Calculated properties

DFT (PBEsol) predicts that Ru3LaSi2 (P6/mmm, No. 191) (biaxial ε∥ = -1.6%, (0001) plane) has a density of states within about 0.2 eV of the Fermi level of 0.949 states/eV per atom, an energy relative to the unstrained cell of 6.659 meV/atom and a mean in-plane stress, positive in tension of -3.812 GPa.